When Au on Si's site next to interstitial vanadium (V, which isn't a vacancy) in diamond cubic Si (Fd-3m) (charge 0, spin 1, about C3v symmetry, nucleus: Au with 4 Si at 2.34 to 2.44 Å and 1 V at 2.58 Å, part of the defect, 2.58 Å from the atom with the most spin) is calculated with DD-PBE0 on HSE06 geometries (remark: transition-metal guests' couplings missed their lab check), the isotropic ¹⁹⁷Au hyperfine coupling a is -13.4 MHz and the axial ¹⁹⁷Au hyperfine coupling b (A∥ = a + 2b) is -1.06 MHz.